Computed values

single Cr atom adsorbed on Ru(0001)
functional: transition-state theory on r2SCAN+rVV10
remark: this method missed its lab check on barriers; functionals disagree on its spin
rate per path of hopping in the easiest direction (25 °C): 4.8e+09 s⁻¹
rate per path of hopping in the easiest direction (100 °C): 1.7e+10 s⁻¹
rate per path of hopping in the easiest direction (250 °C): 7.1e+10 s⁻¹

alpha-quartz GeO2 (P3_121), hydrogen interstitial paired with a germanium-site vacancy, charge 0, C1 symmetry, local vibrational mode: the 4th highest of 4, mostly of atoms other than the defect's H and O, in a phonon gap
functional: r2SCAN
share of the mode's kinetic energy (on a Ge 1.83 Å from the defect's O): 0.31
share of the mode's kinetic energy (on a nearby Ge): 0.15
share of the mode's kinetic energy (on a nearby O, the higher in share of 2 such): 0.13
share of the mode's kinetic energy (on a nearby O, the lower in share of 2 such): 0.07
share of the mode's kinetic energy (on the defect's O): 0.03

CdSe (P6_3mc), B4 structure, tensile axis ∥ [10-10], uniaxial stress state
functional: r2SCAN
transverse strain (along [-12-10], at 1% tensile strain): -0.5 %
transverse strain (along [-12-10], at 2.5% tensile strain): -1.2 %
transverse strain (along [-12-10], at 5% tensile strain): -2.2 %
transverse strain (along [-12-10], at 7.5% tensile strain): -3.1 %
transverse strain (along [-12-10], at 10% tensile strain): -3.9 %
transverse strain (along [-12-10], at 12.5% tensile strain): -4.5 %

α-cristobalite SiO2(101) with 4.9 single silanols per nm², reaction Y-O-H* + ZnEt2 → Y-O-ZnEt* + C2H6 (next cycle's ligand exchange; following O-H* + YCp3 → O-Y(C5H5)2* + CpH and then O-Y(C5H5)2* + H2O → O-Y(C5H5)(OH)* + CpH and then O-Y(C5H5)(OH)* + H2O → O-Y(OH)2* + CpH; the grafted Y is bonded to three O and one OH of the surface), 1.63 nm² cell
functional: r2SCAN+rVV10
remark: this method missed its lab check on barriers; a surface group had already gained or lost an atom, unlike in the equation; the reference surface relaxed to a lower form; the starting fragment isn't quite the equation's
activation barrier (from the adsorbed state): 1.39 eV
transition-state energy (relative to the separated reactants): 0.26 eV
reverse barrier (from the adsorbed products): 1.72 eV
overall barrier (largest rise from any state to a later one, desorption included): 1.39 eV

SiO2/Si3N4 stack, N atom (bonded to 3 Si at 1.68 to 1.86 Å; 2.9 Å from the defect's centre; 6.3 Å into the amorphous Si3N4 from the other interface) at an N vacancy (charge -3; 6.2 Å into the amorphous Si3N4 from the interface) in a stack
functional: PBEsol ΔSCF on HSE06 geometries
remark: atoms' shifts narrowly missed their lab check; one small model of the interface; not converged with the cell's size
core-level N 1s binding-energy shift (relative to the same atom without the defect): -2.36 eV
initial-state part of the N 1s shift (relative to the same atom without the defect): -2.05 eV
final-state (screening) part of the N 1s shift (relative to the same atom without the defect): -0.31 eV

amorphous ternary oxide containing indium and gallium in a mole ratio of 2 to 1, O atom (bonded to 2 In and 1 Ga at 1.91 to 2.05 Å), quenched, defect-free, sample ID 5
functional: r2SCAN
remark: such values missed their lab check; a learned potential made the glass
quadrupole coupling C_Q of ¹⁷O: 4.30 MHz
field-gradient asymmetry η: 0.18

free-standing HfO2 slab (parent phase: monoclinic P21/c, orientation: (-111), cation layers: 6), with 2 H2O taken up on each face, doped with 2 N for O and 1 O vacancy per 44 Å² cell, dopants in the outermost cation layer
functional: PBEsol on r2SCAN+rVV10 geometries
remark: the same calculation in r2SCAN+rVV10 missed its lab check
segregation energy from the film's middle (negative if favorable): -1.889 eV per N

amorphous Ga-Zn oxide (Ga:Zn = 1:2), Zn atom (bonded to 4 O at 1.91 to 2.08 Å), defect-free, quenched sample 6
functional: r2SCAN
remark: such values missed their lab check; a learned potential made the glass
quadrupole coupling C_Q of ⁶⁷Zn: 22.5 MHz
field-gradient asymmetry η: 0.82

non-crystalline In–Ga–Zn oxide with [In]:[Ga]:[Zn] = 4:1:1, O atom (bonded to 2 In and 1 Ga; 2.66 Å from the defect) at interstitial H (charge -1; as H on metal; nearest metals Zn at 1.6 Å, In at 2.4 Å, Ga at 2.9 Å, In at 3.0 Å and In at 3.0 Å)
functional: HSE06 on r2SCAN geometries
remark: such values missed their lab check; a learned potential made the glass; usually not the lowest form at this charge; the sign means little, as η is near 1
quadrupole coupling C_Q of ¹⁷O: 4.38 MHz

short-circuited Ir(111)/Hf0.5Zr0.5O2(111)/Ir(111) capacitor with the film in the ferroelectric Pca2_1 phase, 6 cation planes thick, ordered alloy, fcc Ir strained to fit the film, abrupt single-domain model, polarization counted from cubic fluorite, polarized from bottom to top, with one O vacancy just under cation plane 6 from the bottom (by its place in the cubic fluorite), on a site that is fourfold in the bulk, one per 45 Å², neutral cell, planes counted from the interface that the polarization points away from
functional: r2SCAN+rVV10
remark: not checked against measurements
density of states at the Fermi level in cation plane 1: 0.058 per eV per cation
density of states at the Fermi level in cation plane 2: 0.0036 per eV per cation
density of states at the Fermi level in cation plane 3: 0.00022 per eV per cation
density of states at the Fermi level in cation plane 4: 0.00024 per eV per cation
density of states at the Fermi level in cation plane 5: 0.0048 per eV per cation
density of states at the Fermi level in cation plane 6: 0.089 per eV per cation

Al8SbAs7 (F-43m), chlorine on the antimony site, ordered alloy
functional: r2SCAN with HSE06 band edges
remark: a further charge may be stable
highest stable charge: 2 e
lowest stable charge: 0.00 e

alpha-Al2O3 (R-3c), oxygen-site vacancy paired with germanium on the aluminum site, M_tot = 0 μ_B at q = +1, M_tot = 1 μ_B at q = 0
functional: HSE06
transition level above valence band (+1/0): 5.71 eV
transition level below conduction band (+1/0): 2.40 eV

gaseous Mo(dmae)2, name: bis(2-dimethylaminoethoxo)molybdenum
functional: binary-encounter-Bethe (BEB) theory on G0W0 levels//ωB97X-D3(BJ)
remark: not checked against measurements; a ground state's spin is unsure
peak total electron-impact ionization cross section: 40.7 Å²
electron energy at the peak of the ionization cross section: 74 eV

initially bare Mo(100), then modified (added Cl: 20.2 per nm²), recoil ejection of Cl from the surface, kick along the outward normal to the Cl atom, which has 1 Cl-Mo bond to the surface and lies 2.27 Å below the highest atom, 0.79 nm² cell at 0 K
functional: r2SCAN molecular dynamics
remark: not checked against measurements
outward kinetic energy left to the Cl once it has escaped (estimated after a recoil of 5.484 eV): 0.43 eV

non-crystalline In–Ga–Zn oxide with [In]:[Ga]:[Zn] = 1:1:2, O atom (neighbours Zn at 1.95 Å (which has 4 O), In at 2.16 Å (5 O), In at 2.17 Å (5 O); 3.26 Å from the defect) at an O vacancy with one H 3.6 Å away (charge 0; as H on metal; the missing O was bonded to 1 In, 1 Ga and 2 Zn; the metals nearest to the vacant site are In at 2.0 Å, In at 2.0 Å, Zn at 2.1 Å, Ga at 2.6 Å and Zn at 3.3 Å)
functional: HSE06 on r2SCAN geometries
remark: a learned potential made the glass; it may ionize in a larger cell; this form is never the stable one in HSE06
net s spin on the atom (in its PAW sphere): 0.010 electrons
net p spin on the atom (in its PAW sphere): 0.040 electrons

aqueous cleavage of the Si-P bond of SiF3-PH2 (a cluster model of phosphorus-doped silicon) by F⁻, explicit solvation by 3 further H2O, 1 mol dm⁻³ etchant, by an associative mechanism
functional: DLPNO-CCSD(T)/CBS//B3LYP-D4 plus ωB97M-V/SMD solvation
remark: this method missed its lab check
Gibbs energy of the reactant complex relative to the separated reactants (25 °C): 37.9 kJ/mol
Gibbs energy of the first intermediate relative to the separated reactants (adduct, 25 °C): -23.5 kJ/mol
Gibbs energy of the second transition state relative to the separated reactants (Si-O forms, 25 °C): -3.3 kJ/mol
Gibbs energy of the second intermediate relative to the separated reactants (adduct, 25 °C): -6.7 kJ/mol
Gibbs energy of the third transition state relative to the separated reactants (Si-P breaks and 3 H transfers, 25 °C): 49.2 kJ/mol
Gibbs energy of the product complex relative to the separated reactants (25 °C): -108.4 kJ/mol

third transition state in the aqueous cleavage of the Si-O bond of Si-OH at a bridgehead of the cage Si(OSiH2O)3SiH (a cluster model of SiO2) by H3PO4, 3 further explicit waters, etchant at 1 mol/L, associative path; at this point: Si-O breaks
functional: B3LYP-D4/C-PCM
Si-O distance (bond to the leaving group): 2.279 Å
magnitude of the imaginary frequency: 114 cm-1

PbZrO3 (Pbam), chromium on the zirconium site, using elemental reference phases for the atomic chemical potentials
functional: r2SCAN with HSE06 band edges
remark: not checked against measurements
formation energy with Fermi level in mid gap: 4.56 eV
most stable charge with Fermi level in mid gap: -1 e

an interstitial H2 molecule in amorphous Ga-Zn oxide (Ga:Zn = 2:1), mean over sites beside voids
functional: HISS + transition-state theory with r2SCAN prefactors
remark: a learned potential made the glass; not checked against measurements
log10 of the lowest-barrier hop's rate per second (charge 0, from H2 to one H on metal and a hydroxyl, at 100 °C): 0.4

Ga vacancy near the interface of SiO2 on polar GaN, 6.0 Å into GaN from interface 1, Ga-face (0001) GaN against SiO2, site bonded to 4 N, E_F at the GaN VBM, μ_Ga from α-Ga
functional: HSE06
remark: one site in one model; not converged with the cell's size; an unsure charge correction; a hybrid's energy for a metal is a doubtful reference; not checked against measurements
formation energy (charge -2): 10.99 eV
formation energy (charge -3): 13.17 eV

the aqueous oxidation of the Si-As bond of SiH2(OH)-AsH2 (a cluster model of arsenic-doped silicon) by H2O2 with NH3, 3 further explicit waters, etchant at 1 mol/L, its parts already together, multistep oxidation
functional: r2SCAN-D4/SMD//B3LYP-D4
remark: this method missed its lab check
Gibbs energy barrier at 25 °C (largest rise from the reactants or any minimum reached first): 37.0 kJ/mol
log10 of the Eyring rate per bond in s⁻¹ (25 °C, 1 mol/L of preassociated etchant): 6.3

Al3Sc (Pm-3m), randomly placed Hf atoms on Sc sites, 2.9 per 100 lattice sites, or 12% of the Sc sites
functional: PBEsol
shortest distance from Hf to the nearest Hf: 4.05 Å
shortest distance from Hf to the nearest Sc: 4.06 Å
shortest distance from Hf to the nearest Al: 2.87 Å
shortest distance from Sc to the nearest Sc: 4.06 Å
shortest distance from Sc to the nearest Al: 2.87 Å
shortest distance from Al to the nearest Al: 2.86 Å

amorphous ternary oxide containing indium and zinc in a mole ratio of 1 to 2, O atom (bonded to 4 Zn; 3.45 Å from the defect) at an O vacancy (charge +2; the missing O was bonded to 1 In and 3 Zn; nearest metals Zn at 1.6 Å, Zn at 2.2 Å, Zn at 2.2 Å, In at 3.2 Å and In at 3.3 Å)
functional: r2SCAN
remark: not checked against measurements; a learned potential made the glass; includes a lasting rearrangement of the glass; without the cell's charged background, about 0.2 eV higher per unit of positive charge; with the core hole its sign may differ
initial-state O 1s binding-energy shift (relative to its element's mean in the defect-free film): -0.14 eV
initial-state O 1s binding-energy shift (relative to the same atom without the defect): -0.62 eV

AlN (P6_3mc), decohesion at a (10-10) layer of calcium atoms substituting for aluminum, WZ phase, Ca coverage of the plane 1.62 nm⁻² = 1 per 4 primitive surface cells, cell charge q = 0, interlayer distance at the cut 1.79 Å, both surfaces Al–N terminated
functional: r2SCAN
remark: not checked against measurements; may depend on the slab's thickness
change in the relaxed work of separation per Ca atom (its segregation energy from the crystal to the new surface, negative if it embrittles): -3.60 eV
relative change in the relaxed work of separation (from the pure crystal's): -19.3 %
relaxed work of separation (both faces together): 3.91 J/m²